Computed values

We ran r2SCAN+SOC on neutral interstitial H in tetragonal barium palladium nitride (BaPdN) (P4_2/mmc) (24-atom cell, chemical potentials of the pure elements) (remark: doubtful: it includes the strain energy of another functional's geometry) and found that its energy of formation is 0.30 eV.
When orthorhombic Ir4CuPd3 intermetallic (C222) is calculated with PET-OMat-S (machine-learned potential), the ΔEf is 0.12 eV atom⁻¹.
When a Bi-on-Sb substitution (site 2 of 2) in tetragonal In4Sb3Se (I-42m) (1 out of 12) is calculated with PET-OMat-S (machine-learned potential), the substitution energy is 0.25 eV.
We ran DFT (PBEsol) on GaB2P3 (Imm2) and found that its computed band gap is 0.35 eV.
We ran r2SCAN+rVV10+SOC on a Sn-on-In substitution in monoclinic Pt3In intermetallic (C2/m) (1 out of 8) (remark: doubtful: it includes the strain energy of another functional's geometry) and found that its substitution energy is 0.30 eV.
We ran HISS on a free-standing 2D crystal of monoclinic Ta2Mo3S5Se5 (Cm) (thickness 1 layer) and found that its computed band gap is 0.00 eV.
When a neutral Ni vacancy defect in tetragonal MgNi2In intermetallic (P4/mmm) (32 atoms/cell) is calculated with r2SCAN+rVV10, the density of states within about 0.4 eV of the Fermi energy is 0.516 states/eV per atom.
When tetragonal Y3Zn intermetallic (P4/mmm) is calculated with r2SCAN+SOC, the density of states within about 0.4 eV of the Fermi energy is 1.204 states/eV per atom.
We ran DFT (PBEsol) on a vanadium-on-Cr substitution in cubic MoCr2 intermetallic (Fd-3m) (1 out of 16) and found that its substitution energy is -0.11 eV.
When the (100) tetragonal Cs2PdI2Cl4 surface (I4/mmm) (16.1 Å thick film) is calculated with HISS, the computed minimum vertical band gap is 2.434 eV.
We ran r2SCAN+D3(BJ) on trigonal Sn2PtS3Se3 (P3m1) and found that its ΔEf is -0.48 eV atom⁻¹.
We ran DFT (LDA) on tetragonal Na2CdGeO4 (I-4) (remark: doubtful: it includes the strain energy of another functional's geometry) and found that its ΔEf is -1.82 eV atom⁻¹.
We ran GW (G₀W₀@PBEsol) on neutral Sn on the Sr site in monoclinic strontium hafnium tin oxide (Sr2HfSnO6) (P2_1/c) (40 atoms/cell) and found that its computed maximum gap around the Fermi energy is 5.226 eV and its computed E_gap (HOMO-LUMO) is 5.226 eV.
When the (10-11) face of rhombohedral hafnium nitride (Hf3N2) (R-3c) (4.6 Å thick film) is calculated with MS-PBEl (remark: doubtful: it includes the strain energy of another functional's geometry), the surface formation energy is 2.16 J/m2.
When neutral Si on the Ge site (site 2 of 2) in trigonal Sn2GeSi5 (P3m1) (64 atoms/cell) is calculated with hybrid DFT (HSE06), the computed E_gap (HOMO-LUMO) is 0.175 eV.
When neutral In on the Ga site (next to 3 As and 1 Sb) in monoclinic In2Ga3As3Sb2 (Cm) (30-atom cell, chemical potentials of the pure elements) is calculated with PET-OMAD-S (machine-learned potential), the energy of formation is 0.16 eV.